Simulation summary

| compound | space group | case | functional | total spin magnetic moment of the cell [Bohr magnetons] | largest local spin magnetic moment μ$_{spin}$ [Bohr magnetons] |
|---|---|---|---|---|---|
| Cs$_{2}$BiCl$_{5}$ | #107 | neutral native Cs interstitial, 32 atoms per supercell | DFT (PBEsol) | 1 | 0.322 |